| compound | symmetry | case | theory | remark | result |
|---|---|---|---|---|---|
| amorphous In-Zn mixed oxide with a molar In-to-Zn ratio of 1:5 | - | In atom (bonded to 6 O; to 5 O without the defect; 2.88 Å from the defect) at an O vacancy (charge +2; the missing O was bonded to 4 Zn; nearest metals Zn at 2.2 Å, Zn at 2.2 Å, Zn at 2.3 Å, Zn at 2.6 Å and In at 2.9 Å) | DFT-r2SCAN | not checked against measurements; a learned potential made the glass; without the cell's charged background, about 0.2 eV higher per unit of positive charge; with the core hole its sign may differ | initial-state In 1s core-level binding energy shift relative to the In average in the defect-free film 0.25 eV; initial-state In 1s core-level binding energy shift relative to the same atom in the defect-free structure -0.06 eV |
| near-interface As dangling bond with one As, one Ga and one In neighbour and O substituted on the As site, for Al2O3 on As-terminated In0.5Ga0.5As(001) | - | in In0.5Ga0.5As, 1.3 Å from the lower As-terminated In0.5Ga0.5As(001)/Al2O3 interface (no. 2) | DFT-HSE06 | one site in one model; the defect moves or rebonds away from this site; not checked against measurements | passivation reaction energy (negative if exothermic) exchanging atoms with O2 molecules and grey As (Fermi level at mid-gap of In0.5Ga0.5As) -1.01 eV |
| antipolar Pbca HfO2 (001) slab in vacuum (6 cation layers) | - | indexing cell 10.0 × 5.2 × 5.0 Å, biaxial strain: -3%, adsorbates: none | r2SCAN+rVV10 | not checked against measurements; it may have no barrier to the lower form; only metastable | surface stress f along the 5.06 Å cell axis (f > 0 for tension) 3.86 N/m; in-plane surface stress normal to the 5.06 Å lattice vector (positive = tensile) 3.77 N/m; magnitude of the shear component of the surface stress along the 5.06 Å axis 0.01 N/m |
| 4H-silicon carbide | - | C_Si–Sc_Si complex, 4H polytype, charge 0, spin 1/2, on the hexagonal site of Si and the quasi-cubic site of Si, about Cs symmetry, nucleus: Si with 4 C at 1.87 to 1.89 Å, 1.87 Å from the atom with the most spin | PBEsol on HSE06 geometries | the isotropic part lacks core polarization | ²⁹Si Fermi contact term 21.6 MHz; ²⁹Si anisotropic HFCC A_aniso (A∥ = A_iso + 2A_aniso) 0.23 MHz |
| h-boron nitride | - | Si_B–V_N complex, at the measured lattice, charge -2, atom: N with 2 B at 1.42 Å and 1 Si at 1.96 Å, 2.0 Å from the defect | HSE06 ΔSCF on r2SCAN geometries | such values missed their lab check | N 1s core-level shift relative to the perfect crystal -3.14 eV |
| AlOs | Pm-3m | free-standing (111) nanofilm (thickness 3.03 nm), 35 atomic layers, Al-terminated on both sides, T = 300 K, transport along [10-1], projected onto atomic spheres | DFT-r2SCAN | - | G_surf/G_total (ballistic, surface states having over 75% of their weight within 5 Å of the surface) 1 % |
| hydroxylated alpha-phase Al2O3 (0001) with 15.3 × 10¹⁴ bridging OH groups per cm² | - | Ni atom (in C5H5Ni; bonded to 5 C, and to 3 O of the surface) of the adsorbed product of the step O-H* + NiCp2 → O-Ni(C5H5)* + CpH, surface coverage 0.73 nm⁻² | r2SCAN on r2SCAN+rVV10 geometries | the product may have lower forms | initial-state Bader charge of Ni (no core hole) 1.08 e; Bader charge on core-ionised Ni, counting the hole's positive charge 0.98 e; m_spin at the Ni site (ground state) 1.49 Bohr magnetons; local spin moment of Ni in the presence of the core hole 0.48 Bohr magnetons; Bader electron gain ΔN of the adsorbate in response to core ionization (overestimates the transferred charge) 0.45 |
| gaseous C6H5Br | - | name: bromobenzene | G0W0@ωB97X-D3(BJ)//ωB97X-D3(BJ) | not checked against measurements | binding energy of occupied level 14, counted from the highest, with levels of like energy grouped 20.2 eV; binding energy of occupied level 15, counted from the highest, with levels of like energy grouped 23.0 eV; binding energy of occupied level 16, counted from the highest, with levels of like energy grouped 24.0 eV; binding energy of occupied level 17, counted from the highest, with levels of like energy grouped 25.2 eV; binding energy of occupied level 18, counted from the highest, with levels of like energy grouped 27.1 eV |
| gaseous AsOCl | - | name: chlorooxoarsenic | binary-encounter-Bethe (BEB) theory on Hartree-Fock orbitals with an ωB97M-V threshold | this method missed its lab check | peak value of the total electron ionisation cross-section Q_ion 7.54 Å² |
| Hf2Si2O5N2 (amorphous) | - | one triplet O2 molecule | transition-state theory on PBE0-D3(BJ) on r2SCAN+rVV10 geometries | not checked against measurements; a learned potential made the glass; the search can miss sites where the gas takes an electron or reacts; for the intact gas, which may also react with the glass; may be too low, as a cell with no path isn't counted; uncertain by an order of magnitude or more; a real film may be far more permeable; in some cells what the saddle joins is unconfirmed, or the gas is partly an ion, which semilocal DFT favours, or some of the gas's spin passes to the glass, or the top is approximate, as no saddle converged | log10 of the permeability coefficient in mol/(m·s·Pa) at infinite dilution and 25 °C, median over 4 simulation cells -64.6; log10 of the permeability coefficient in mol/(m·s·Pa) at infinite dilution and 200 °C, median over 4 simulation cells -46.6; log10 of the permeability coefficient in mol/(m·s·Pa) at infinite dilution and 400 °C, median over 4 simulation cells -37.4; log10 of the permeability coefficient in mol/(m·s·Pa) at infinite dilution and 900 °C, median over 4 simulation cells -27.9 |
| one excess Sb atom in hydrogenated a-Si with 10% H | - | net charge +1, Fermi energy at midgap, cell average over ground-state sites | r2SCAN+rVV10 on r2SCAN geometries | not checked against measurements; a learned potential made the glass; the glass settled further in some cells | incorporation energy with respect to bulk Sb -0.11 eV; incorporation energy relative to an isolated Sb atom -2.90 eV |
| Mg substituting for Ir at the Σ5 (310)[001] symmetric tilt grain boundary in IrAl with the CsCl structure | - | Ir substitutional site, 2.1 Å off the boundary plane, 1 solute/0.85 nm² | DFT-r2SCAN | not checked against measurements | segregation energy relative to a substitutional site in bulk IrAl (negative = favorable segregation) -0.46 eV |
| w-Al0.67Sc0.33N(0001) capacitor (W(110) electrodes, shorted, V = 0) | - | 8 cation planes thick, ordered alloy with zigzag chains of the rarer cation, bcc W strained to fit the film, abrupt single-domain model, with 1 N added for each outermost cation at its top interface, polarized away from the top interface, at the interface that the polarization points toward | r2SCAN+rVV10 | not checked against measurements; an electrode reconstructed | number of contacts per unit area between film N and electrode W atoms 1.2 per nm²; shortest contact distance between film N and electrode W atoms 2.55 Å; mean contact distance between the film's nitrogen and the electrode's tungsten atoms 2.55 Å; number of contacts per unit area between film Al and electrode W atoms 19.3 per nm²; shortest contact distance between film Al and electrode W atoms 2.74 Å; mean contact distance between the film's aluminum and the electrode's tungsten atoms 3.02 Å |
| oxidation in aqueous solution of the Si-Si bond in SiH2-Si on an edge of a ten-silicon-atom cage capped with H, mimicking a (100) face, by H2O2 together with F⁻ ions | - | multi-step oxidation pathway, 3 extra explicit waters, 1 mol L⁻¹ pre-associated etchant | r2SCAN-D4/SMD//B3LYP-D4 | this method missed its lab check | ΔG‡(25 °C, largest rise from reactants or any earlier minimum) 63.1 kJ mol⁻¹; common logarithm of the transition-state theory (TST) rate per bond per second with 1 molar pre-associated etchant at 25 °C 1.7 |
| amorphous In-Zn mixed oxide with a molar In-to-Zn ratio of 1:3 | - | O atom (neighbours Zn at 1.95 Å (which has 4 O), Zn at 1.97 Å (4 O), Zn at 2.01 Å (4 O), In at 2.28 Å (5 O)), melt-quench model no. 5, without defects, 1 eV smearing, energy calibration from the experimental ZnO peak position | r2SCAN with a full core hole | such values missed their lab check; a learned potential made the glass | X-ray absorption onset E_onset at the O K edge (0.25 Mb criterion) 531.84 eV; O K-edge absorption centroid position in the 528–548 eV window 538.37 eV; E_peak (O K-edge XAS, peak 1 of 3) 534.0 eV; energy of the 2nd of 3 peaks in the O K-edge XANES 536.4 eV; energy of the 3rd of 3 absorption maxima at the oxygen K edge 539.9 eV |
| amorphous oxide with a metal composition of In:Ga:Zn = 2:1:3 | - | O atom (of a hydroxyl; neighbours Zn at 2.02 Å (which has 5 O), In at 2.17 Å (6 O), Zn at 2.18 Å (5 O); H at 0.981 Å; 0.98 Å from the defect) at interstitial H (charge +1; as a hydroxyl; nearest metals Zn at 2.4 Å, Ga at 2.4 Å, In at 2.4 Å, Zn at 2.6 Å and In at 2.7 Å), broadened by 1 eV, energy scale aligned to the experimental peak of ZnO | r2SCAN with a full core hole | such values missed their lab check; a learned potential made the glass; includes a lasting rearrangement of the glass | X-ray absorption onset E_onset at the O K edge (0.25 Mb criterion) 533.66 eV; O K-edge absorption centroid position in the 528–548 eV window 539.49 eV; E_peak (O K-edge XAS, peak 1 of 2) 537.7 eV; energy of the 2nd of 2 peaks in the O K-edge XANES 539.5 eV |
| gaseous Rh(acac)(chd) | - | name: (acetylacetonato)(1,3-cyclohexadiene)rhodium | G0W0@ωB97X-D3(BJ)//ωB97X-D3(BJ) | not checked against measurements | binding energy of occupied level 1, counted from the highest, with levels of like energy grouped 7.5 eV; binding energy of occupied level 2, counted from the highest, with levels of like energy grouped 8.0 eV; binding energy of occupied level 3, counted from the highest, with levels of like energy grouped 8.0 eV; binding energy of occupied level 4, counted from the highest, with levels of like energy grouped 8.0 eV; binding energy of occupied level 5, counted from the highest, with levels of like energy grouped 8.8 eV; binding energy of occupied level 6, counted from the highest, with levels of like energy grouped 8.9 eV |
| pristine RuO2(110) | - | ordered monolayer of the sulfonic acid C4H10O3S (R-SO3H → RSO3* + H*, R = butyl, H* on a surface anion), 3.4 × 10¹⁴ molecules/cm², 2 per cell | r2SCAN+rVV10 on rev-vdW-DF2 geometries | not checked against measurements; r2SCAN+rVV10's magnetism here may be an artefact; without spin, though the layer may be magnetic | reaction energy per molecule relative to the uncoated surface and gas-phase molecules (negative = favorable) -3.09 eV |
| monoclinic ZrO2 | P21/c | interstitial N, net spin 1 μB at charge +4 and 0 μB at charge +3, in a metastable form at charge +4 | DFT-HSE06 | one charge is never the lowest (negative U); such energies were too low in their lab check | vertical luminescence energy for conduction-band electron capture, initial defect charge +4 3.99 eV |
| silicon (100)-(2×1) with a single hydrogen on each dimer atom | - | etch step (*Si)Si(OH)3 + H2O(g) + H2O(g) → *SiH + H2O(g) + Si(OH)4(g) (H2O breaking the last Si-Si back bond, with a second H2O as the proton's relay; once the site has reacted with 2 H2O), cell area 1.18 nm² | r2SCAN+rVV10 | the saddle may be that of another motion | lower bound on the imaginary frequency of the first-order saddle point 66 cm^-1 |
| wurtzite AlN | P63mc | Pd on Al's site, charge -2, spin 1/2, about Cs symmetry, nucleus: Al with 4 N at 1.89 Å, 5.04 Å from the atom with the most spin | DD-PBE0 on HSE06 geometries | - | quadrupole coupling constant CQ(²⁷Al) 0.13 MHz; N↑ − N↓ in the atom's Voronoi cell 0.004 electrons |
| bare Ta(110) | - | surface Ta atom (bonded to 10 Ta, and to Si of the adsorbate; level with the adsorbate-free surface's top heavy atom) beside the adsorbed product of the step SiH4 → SiH3* + H*, coverage 0.81 per nm² | PBEsol ΔSCF on r2SCAN+rVV10 geometries | its lab check passed, but had no case like this; the product may have lower forms | Ta 4f7/2 core-level binding energy relative to EF (calibrated against one experimental peak) 21.79 eV; XPS chemical shift of Ta 4f7/2 from the substrate component 0.23 eV |
| gaseous RuCpMe(CO) | - | name: carbonyl(cyclopentadienyl)(methyl)ruthenium | binary-encounter-Bethe (BEB) theory on G0W0 levels//ωB97X-D3(BJ) | not checked against measurements | total electron-impact ionization cross section at 8 eV 0.0559 Å²; total electron-impact ionization cross section at 10 eV 1.05 Å²; total electron-impact ionization cross section at 12 eV 2.57 Å²; total electron-impact ionization cross section at 15 eV 5.21 Å²; total electron-impact ionization cross section at 20 eV 10.5 Å²; total electron-impact ionization cross section at 30 eV 18.1 Å² |
| As-vacancy defect close to the HfO2-on-InAs(001) interface (InAs termination: In) | - | 1.9 Å into the InAs from interface 1, the upper cation-terminated (001) face of InAs against HfO2, at a site bonded to 4 In, Fermi level at the VBM of InAs, against grey As | DFT-HSE06 | one site in one model; not converged with the cell's size; not checked against measurements | E_form(q = +1) 2.02 eV |
| SiHCl3* → SiCl3* + H* on Br-precovered, Si-terminated tetragonal MoSi2(112) (6.5 Br/nm²) | - | A = 1.24 nm² | optB88-vdW//rev-vdW-DF2 | the same calculation in rev-vdW-DF2 missed its lab check on clean surfaces' barriers; the layer has a lower arrangement that the search missed; the surface itself rearranges; counts from the reactant's rearranged layer; the top may be too high, as its layer is in a higher form than the reactant's | ETS − E(gas-phase reactant) 1.24 eV |
| polar orthorhombic (Pca21) HfO2 with Ca on 3.12% of the cation sites, compensating vacancies on 1.56% of the O sites and uncompensated vacancies on 3.12% of the O sites | - | stress-free, one quasi-random Hf31CaO61 cell, uniform polarization reversal through the tetragonal structure | r2SCAN+rVV10 | not checked against measurements | total energy change on polarization reversal with the dopant configuration frozen 28.0 meV per formula unit; spontaneous polarisation along c, taken as half the switched charge 48.8 μC cm⁻² |
| reaction Rh(CH2CHCHCH2)(Cp)* → Rh(CH2CHCCH2)(Cp)* + H* on Rh(111) precovered with 10.2 O per nm² | - | A = 1.57 nm² | r2SCAN+rVV10//rev-vdW-DF2 | the same calculation in rev-vdW-DF2 missed its lab check on clean surfaces' barriers; the slab's lower magnetic state isn't used; it binds differently on the clean surface | change in transition-state energy from the clean surface, with both energies relative to the gas 1.92 eV |
| interstitial H atom near the interface of a GeO2 layer on Ge(001) | - | on the a-GeO2 side, 1.9 Å from interface 2, bonds: 1 O at charge +1, 1 Ge at charge -1 | DFT-r2SCAN | one site in one model; one charge is only metastable; its rebonding leaves an atom further out short of a bond; the same calculation in HSE06 missed its lab check | +1/-1 trap level above the germanium valence band edge 0.60 eV |
| ordered Hf0.5Zr0.5O2 | Pc | Sc_Hf–Ti_Hf complex, polar orthorhombic phase, Hf and Zr in alternate (001) planes, charge 0, spin 1/2, about C1 symmetry, nucleus: Zr with 7 O at 2.03 to 2.26 Å, 3.16 Å from the atom with the most spin | r2SCAN on HSE06 geometries | hardly checked against measurements for such a metal; a lower, rearranged state exists; the isotropic part is numerically unsure by about 3 MHz; the isotropic part lacks core polarization; in a test radical the isotropic part was over 25% off the all-electron value | a_iso(⁹¹Zr) 1.07 MHz |
| clean Pt(111) surface | - | I atom (bonded to 3 Pt of the surface; one of 2 alike) of reacted SiH2I2 (split into SiH (on Pt), H (on Pt) and 2 × I (on Pt)), surface coverage 0.94 nm⁻² | RPBE ΔSCF on r2SCAN+rVV10 geometries | not checked against measurements; other products may be lower | I 3d5/2 binding energy shift relative to I bonded to Si in gas-phase SiH2I2 (work function of the adsorbate-free surface added) -1.43 eV |
| the reaction 5 Ti(CH3)Cl3(g) + 21 SiH3Cl(g) → Ti5Si3(s) + 18 SiH2Cl2(g) + 11 H2(g) + 5 CH4(g) | - | - | CCSD(T) with measured sublimation enthalpies and rev-vdW-DF2's formation energy of the solid | - | ΔrH(298 K) -6.75 eV |
| diamond (carbon) | - | B_C–Mg_C complex, charge 0, spin 1/2, about Cs symmetry, nucleus: Mg with 11 C at 1.87 to 2.59 Å and 1 B at 1.88 Å, part of the defect, 1.92 Å from the atom with the most spin | PBEsol on HSE06 geometries | the isotropic part lacks core polarization | ²⁵Mg Fermi contact term a_iso 6.84 MHz; anisotropic ²⁵Mg hyperfine coupling constant b (A∥ = a + 2b) -4.86 MHz |